{"compound": "CoFe3B4", "space_group": "Pm", "method": "MACE-MPA-0 (machine-learned potential)", "cell volume per atom [Å^3/atom]": 8}
{"compound": "orthorhombic Ta2O5", "space_group": "Cmmm", "system": "(100) in-plane biaxial strain of -1%", "method": "GLLB-SC", "hole effective mass m_h* harmonically averaged over directions [m₀]": 2.828}
{"compound": "Hf2ZrNbO8", "space_group": "Pmm2", "system": "-0.75% uniaxial strain along [100]", "method": "PBE", "longest Nb bond length in the first coordination shell [Å]": 2.049, "mean transverse normal strain [%]": 0.261}
{"compound": "hexagonal CaCdGeP2", "space_group": "P63mc", "method": "PBE", "cell volume per atom [Å^3/atom]": 24}
{"compound": "Bi4S3Te3", "system": "sheet", "method": "PET-OMat-S+D3(BJ) (machine-learned potential)", "lowest optical-branch frequency at the BZ center (negative for an imaginary mode) [cm-1]": 32.60}
{"compound": "tetragonal MgLaScO4", "space_group": "I4mm", "method": "r2SCAN", "cell parameter a [Å]": 3.809, "c-axis lattice parameter [Å]": 11.83, "calculated density [g/cm^3]": 5.266, "mean nearest-neighbor separation [Å]": 1.981}
{"compound": "SeS2", "space_group": "C2", "system": "at 4 GPa", "method": "PBE+D3(BJ)", "remark": "doubtful", "m_e* [m₀]": 0.19}
{"compound": "monoclinic Al2TaNbO8", "space_group": "C2", "method": "LAK", "remark": "doubtful: it includes the strain energy of another functional's geometry", "formation energy [eV atom⁻¹]": -3.1}
{"compound": "hexagonal GdYN2", "space_group": "P-6m2", "system": "under 10 GPa pressure", "method": "r2SCAN", "magnetic moment [μ_B/atom]": 1.8}
{"compound": "cubic Mg2AlTaO6", "space_group": "Fm-3m", "method": "PW91", "remark": "doubtful", "hole effective mass m_h* harmonically averaged over directions [m₀]": 1.421}
{"compound": "Mo2IrCu", "space_group": "Pmm2", "system": "at 2 GPa", "method": "PET-OMAD-S (machine-learned potential)", "cell volume per atom [Å^3/atom]": 14}
{"compound": "rhombohedral In2Ga5As7", "space_group": "R3m", "system": "(0001) in-plane biaxial strain of +2%", "method": "LDA", "cell volume per atom [Å^3/atom]": 24}
{"compound": "cubic MnFe", "space_group": "Pm-3m", "system": "+3% [111] uniaxial strain, lateral dimensions fixed", "method": "WC", "DOS near E_F (about ±0.2 eV) [states/eV per atom]": 1.160, "average v_F [10⁵ m/s]": 3.033, "spin polarization near the Fermi level [%]": 51.24, "largest on-site spin moment [Bohr magnetons]": 1.669}
{"compound": "trigonal Cu3Zn3OS5", "space_group": "P3m1", "system": "under 3 GPa pressure", "method": "LDA", "DOS near E_F (about ±0.4 eV) [states/eV per atom]": 0.235}
{"compound": "orthorhombic Mn2RhC2", "space_group": "Cmcm", "method": "PBE", "calculated band gap on the k-point mesh, which may exceed the true gap (0 if below 0.1 eV) [eV]": 0.00}
{"compound": "tetragonal LuScAl2O6", "space_group": "P4/mmm", "method": "MACE-MPA-0 (machine-learned potential)", "Hill shear modulus [GPa]": 131.1, "Hill Young's modulus E_H [GPa]": 325.1, "stiffness matrix element C11 [GPa]": 403.8, "stiffness matrix element C12 [GPa]": 110.7, "stiffness matrix element C13 [GPa]": 110.0, "stiffness matrix element C33 [GPa]": 408.4}
{"compound": "tetragonal Tl2PbSnI6", "space_group": "P4/mmm", "method": "PBE", "calculated direct band gap [eV]": 0.776}
{"compound": "hexagonal LiAg2", "space_group": "P-62m", "method": "MACE-MPA-0 (machine-learned potential)", "Hill shear modulus [GPa]": 22.47, "Hill Young's modulus E_H [GPa]": 58.70, "stiffness matrix element C11 [GPa]": 76.15, "stiffness matrix element C12 [GPa]": 29.01, "stiffness matrix element C13 [GPa]": 34.84, "stiffness matrix element C33 [GPa]": 115.9}
{"compound": "ordered WSe1.5S0.5", "system": "2D slab", "method": "HSE06", "calculated VBM–CBM gap [eV]": 2.3}
{"compound": "orthorhombic InAl2P3", "space_group": "Pmm2", "system": "-3.6% (010) biaxial strain, out-of-plane dimension fixed", "method": "PBE", "lowest optical-branch frequency at the BZ center (negative for an imaginary mode) [cm-1]": 57.94}
{"compound": "HfSe2", "system": "sheet, +1.6% uniaxial strain in its plane, at right angles to a shortest lattice vector", "method": "PBEsol", "remark": "without LO-TO splitting", "top zone-centre optical mode [cm-1]": 224}
{"compound": "orthorhombic AuSe2NbO7", "space_group": "Cmcm", "method": "HSE06", "calculated direct band gap [eV]": 1.927}
{"compound": "TaWSe4", "system": "sheet, +1% uniaxial strain in its plane, at right angles to a shortest lattice vector", "method": "PBE", "work function φ [eV]": 5.3}
{"compound": "hexagonal YNbSe2Te2", "space_group": "P-6m2", "system": "under 8 GPa pressure", "method": "rev-vdW-DF2", "DOS near E_F (about ±0.2 eV) [states/eV per atom]": 1.024}